First-principles data

## chalcopyrite MgGeAs2
PET-OMat-S (machine-learned potential) results
V/N: 25.6 Å³/atom

## In2Te in R-3m, at 6 GPa
MACE-MPA-0 (machine-learned potential) results
remark: without LO-TO splitting
highest-frequency Γ mode without LO–TO splitting: 144 cm^-1

## ZrNiP in P6_3/mmc
PET-OMat-S (machine-learned potential) results
E_form: -1.17 eV atom⁻¹

## TaV2Mo5 in I4/mmm
v2-sregTM results
DOS within ~0.2 eV of EF: 0.536 states/eV per atom